Compound & System & Theory & Remark & Initial-state In 1s binding-energy shift (relative to its element's mean in the defect-free film) [eV] & Initial-state In 1s binding-energy shift (relative to the same atom without the defect) [eV] \\
\hline
amorphous In-Zn oxide (In:Zn = 2:1) & In atom (bonded to 6 O; 3.60 Å from the defect) at an O vacancy (charge 0; the missing O was bonded to 2 In and 1 Zn; nearest metals In at 1.5 Å, In at 1.9 Å, Zn at 2.1 Å, Zn at 3.6 Å and In at 3.6 Å) & DFT-r2SCAN & not checked against measurements; a learned potential made the glass; includes a lasting rearrangement of the glass; with the core hole its sign may differ & 0.19 & -0.10 \\